{"formula": "pristine W(110)", "case": "reaction Hf(MeCp)2Me2 → HfC13H15* + H* + H* + CH3* (in which further bonds part too; Hf(MeCp)2Me2 = dimethylbis(methylcyclopentadienyl)hafnium), A = 1.13 nm² per cell", "xc": "RPBE//r2SCAN+rVV10", "remark": "r2SCAN+rVV10 missed its lab check on barriers; a higher saddle may lie on the way; crowded by its periodic images; other bonds change too", "transition-state energy relative to the separated reactants [eV]": 0.84}
{"formula": "pristine Cu(111)", "case": "reaction HfCp(NMe2)3 → Hf(C5H5)(NMe2)2* + NMe2* (HfCp(NMe2)3 = (cyclopentadienyl)tris(dimethylamido)hafnium) at a full inhibitor layer of hexafluoroacetylacetone (enol) (bound by Hhfac → C5HO2F6* + ½ H2; 2.7 per nm²), less one molecule per cell,, A = 1.48 nm² per cell", "xc": "r2SCAN+rVV10", "remark": "not checked against measurements; an unconfirmed saddle; the inhibitors move aside, over an unknown barrier", "transition-state energy relative to the separated reactants [eV]": 0.24, "activation barrier from the adsorbed state [eV]": 1.49, "transition-state energy difference between the inhibited and uninhibited surfaces (inhibited − uninhibited, each at its best site) [eV]": 1.02}
{"formula": "a-Si3N4 with 4.3 NH2/nm² and 4.3 NH/nm²", "case": "reaction N-H* + HfCp(NMe2)3 → N-Hf(C5H5)(NMe2)2* + HNMe2 (HfCp(NMe2)3 = (cyclopentadienyl)tris(dimethylamido)hafnium) at a full inhibitor layer of pivalic acid (bound by tBuCOOH + NH2* → C5H9O2* + NH3; 3.4 per nm²), A = 1.16 nm² per cell", "xc": "optB88-vdW//r2SCAN+rVV10", "remark": "not checked against measurements; from a constrained structure, not a true saddle; its edge-sharing tetrahedra may be unusually reactive; one patch of a glass that a learned potential made; the slab has a lower form", "transition-state energy relative to the separated reactants [eV]": 9.59, "activation barrier from the adsorbed state [eV]": 10.58, "transition-state energy difference between the inhibited and uninhibited surfaces (inhibited − uninhibited, each at its best site) [eV]": 10.20}
{"formula": "amorphous SiO2 with 4.1 OH per nm²", "case": "reaction O-H* + AlMe3 → O-AlMe2* + CH4 (AlMe3 = trimethylaluminium) at a full inhibitor layer of (dimethylamino)trimethylsilane (bound by SiMe3(NMe2) + H* → SiC3H9* + C2H7N; 2.8 per nm²), 1.45 nm² cell", "xc": "r2SCAN+rVV10", "remark": "not checked against measurements; one patch of a glass that a learned potential made; the slab has a lower form", "transition-state energy relative to the separated reactants [eV]": 0.43, "activation barrier from the adsorbed state [eV]": 0.99, "transition-state energy difference between the inhibited and uninhibited surfaces (inhibited − uninhibited, each at its best site) [eV]": 1.34, "E(adsorbed products) − E(separated reactants) [eV]": -1.63, "net reaction energy with reactants and products at infinite separation [eV]": -1.72}
{"formula": "a-HfO2 (6.7 OH/nm²)", "case": "reaction O-H* + HfCp(NMe2)3 → O-Hf(C5H5)(NMe2)2* + HNMe2 (HfCp(NMe2)3 = (cyclopentadienyl)tris(dimethylamido)hafnium) at a full inhibitor layer of pivalic acid (bound by tBuCOOH + OH* → C5H9O2* + H2O; 3.3 per nm²), A = 1.19 nm² per cell", "xc": "optB88-vdW//r2SCAN+rVV10", "remark": "not checked against measurements; a surface atom is drawn up, over an unknown barrier; an unconfirmed saddle; one patch of a glass that a learned potential made", "transition-state energy relative to the separated reactants [eV]": 1.65, "activation barrier from the adsorbed state [eV]": 2.58, "transition-state energy difference between the inhibited and uninhibited surfaces (inhibited − uninhibited, each at its best site) [eV]": 3.38}
{"formula": "pristine Ru(0001)", "case": "reaction Ti(NMe2)4 → Ti(NMe2)3* + NMe2* (Ti(NMe2)4 = tetrakis(dimethylamido)titanium) at a full inhibitor layer of acetylacetone (enol) (bound by Hacac → C5H7O2* + ½ H2; 2.5 per nm²), A = 1.57 nm² per cell", "xc": "optB88-vdW//r2SCAN+rVV10", "remark": "not checked against measurements; from a constrained structure, not a true saddle; the inhibitors move aside, over an unknown barrier", "transition-state energy relative to the separated reactants [eV]": 1.28, "activation barrier from the adsorbed state [eV]": 2.40, "transition-state energy difference between the inhibited and uninhibited surfaces (inhibited − uninhibited, each at its best site) [eV]": 3.56}
{"formula": "hydrogenated amorphous silicon carbonitride (SiCN:H) with 39% H (modelled as Si36N22C28H54)", "case": "reaction Si-N + H2 → Si-H + H-N of one molecule with one Si-N bond, at one 1.73 Å bond picked as typical, with the attacked Si bonded to 2 N and 2 C, and the leaving N to 1 H and 2 Si at angles of 121° and 123° to the bond", "xc": "r2SCAN+rVV10", "remark": "barely checked against measurements; the glass is a bond-switching model; probably about 0.2 eV too low, to judge by coupled cluster on molecules", "barrier height ΔE‡ relative to the infinitely separated molecule and glass [eV]": 2.22, "E_a (from the molecule's lowest state next to the bond) [eV]": 2.27}
{"formula": "a-Al2O3 (7.2 OH/nm²)", "case": "reaction [C6H5N]H* + MoO2Br2 → [C6H5N]MoO2Br* + HBr at a full inhibitor layer of aniline (bound by aniline + OH* → C6H6N* + H2O; 4.5 per nm²), less one molecule per cell,, A = 1.11 nm² per cell", "xc": "rev-vdW-DF2//r2SCAN+rVV10", "remark": "not checked against measurements; one patch of a glass that a learned potential made; the slab has a lower form", "transition-state energy relative to the separated reactants [eV]": 0.56, "activation barrier from the adsorbed state [eV]": 1.05, "E(adsorbed products) − E(separated reactants) [eV]": 0.09, "net reaction energy with reactants and products at infinite separation [eV]": 0.16}
{"formula": "Cu2O(100) model of the Cu native oxide, with 5.6 bridging OH sites per nm²", "case": "reaction O-H* + AlMe2(OiPr) → O-AlMe(OiPr)* + CH4 (AlMe2(OiPr) = isopropoxodimethylaluminium), A = 1.43 nm² per cell", "xc": "optB88-vdW//r2SCAN+rVV10", "remark": "r2SCAN+rVV10 missed its lab check on barriers", "transition-state energy relative to the separated reactants [eV]": -1.07}
{"formula": "pristine Mo(110)", "case": "reaction Mo(NMe2)4 → C8H23MoN4* + H* (by C-H scission; Mo(NMe2)4 = tetrakis(dimethylamido)molybdenum) at a full inhibitor layer of acetylacetone (enol) (bound by Hacac → C5H7O2* + ½ H2; 3.3 per nm²), less one molecule per cell,, A = 1.54 nm² per cell", "xc": "rev-vdW-DF2//r2SCAN+rVV10", "remark": "not checked against measurements; an unconfirmed saddle", "transition-state energy relative to the separated reactants [eV]": 0.16, "activation barrier from the adsorbed state [eV]": 0.99, "transition-state energy difference between the inhibited and uninhibited surfaces (inhibited − uninhibited, each at its best site) [eV]": 3.70}
{"formula": "amorphous-phase Hf2Si2O5N2", "case": "reaction Hf-N + H2O → Hf-OH + H-N of one molecule with one Hf-N bond, one site selected for low TS energy, d(Hf–N) = 2.01 Å, attacked Hf with 3 O and 2 N neighbors, leaving N with 4 Hf, ∠Hf–N–Hf = 96°, 103°, 151° from the attacked bond", "xc": "r2SCAN on r2SCAN+rVV10 geometries", "remark": "barely checked against measurements; a learned potential made the glass; other bonds change too; probably about 0.2 eV too low, to judge by coupled cluster on molecules; the search is unsure in glasses with a metal; the attacked bond doesn't fully break", "barrier height ΔE‡ relative to the infinitely separated molecule and glass [eV]": -0.43, "E_a (from the molecule's lowest state next to the bond) [eV]": 0.16}
{"formula": "pristine Co(0001)", "case": "reaction [C2H3O2]* + MoO2Cl2 → Cl* + [C2H3O2]MoO2Cl* at a full inhibitor layer of acetic acid (bound by AcOH → C2H3O2* + ½ H2; 6.8 per nm²), less one molecule per cell,, A = 1.47 nm² per cell", "xc": "optB88-vdW//r2SCAN+rVV10", "remark": "not checked against measurements; a lower path may exist; the top may be a constrained point on the way into the layer", "transition-state energy relative to the separated reactants [eV]": -0.86}